| formula | system | theory | remark | result |
|---|---|---|---|---|
| self-supporting (110)-cut sheet of orthorhombic HfO$_2$ (polar space group Pmn2_1, No. 31) made up of 2 layers of cations | indexed on a 3.4 × 5.1 × 3.8 Å cell, bare | HSE06 on r²SCAN+rVV10 geometries | this method missed its lab check; the k-mesh can miss a band edge | depth of the bulk valence band maximum below the average of the two surface vacuum levels 7.92 eV |
| substrate-free ZrO$_2$ film 6 cation layers thick, cut parallel to the (100) plane of the antipolar Pbca crystal | indexed on a 10.1 × 5.3 × 5.1 Å cell, with 2 × (O replaced by 2 F) on each face per 27 Å² cell | r²SCAN+rVV10 | the same calculation in HSE06 missed its lab check; the k-mesh can miss a band edge | depth of the bulk valence band maximum below the average of the two surface vacuum levels 8.09 eV |
| slab model of the orthorhombic Pca21 Hf$_{0.5}$Zr$_{0.5}$O$_2$ (101) surface (free-standing, 12 cation layers) | polar axis c, Hf and Zr in alternate planes, 1×2 cell, with 1 × (O²⁻ added on the positive face and O²⁻ taken off on the negative face) per 74 Å² cell | r²SCAN+rVV10 | the same calculation in HSE06 missed its lab check; the k-mesh can miss a band edge | ionisation energy from the bulk band edge (polarisation's positive face) 7.20 eV; ionization energy from the bulk VBM at the negative polar surface 6.24 eV |